Formula  Space group  Functional  Remark  E$_{mix}$ (ref. BiSbTe$_3$ and BiSbS$_3$, both R3m) [meV atom⁻¹]
monoclinic BiSbTe$_2$S  Cm  PET-OMAD-S (machine-learned potential)  doubtful: it includes the strain energy of another functional's geometry  22.79